Simulation summary

| Compound | Method | Remark | Result |
|---|---|---|---|
| AlHfO$_{x}$N$_{y}$ glass (Al:Hf = 80:20, O:N = 92:8) | r2SCAN+rVV10 | a learned potential made the glass | density 4.813 g/cm³; Young's modulus 158.962 GPa; mean coordination of the cations 4.812; mean bond length 1.889 Å; formation energy -3.146 eV/atom |
| Ge$_{29}$Si$_{9}$Sn$_{12}$Te$_{50}$ glass | r2SCAN+rVV10 | a learned potential made the glass | density 5.36 g/cm³ |
| Ti$_{0.59}$Al$_{0.29}$Ta$_{0.12}$O$_{1.915}$ glass | r2SCAN+rVV10 | a learned potential made the glass | density 4.32 g/cm³ |
| Sn$_{0.52}$Zn$_{0.32}$W$_{0.16}$O$_{1.84}$ glass | r2SCAN+rVV10 | a learned potential made the glass | density 6.29 g/cm³ |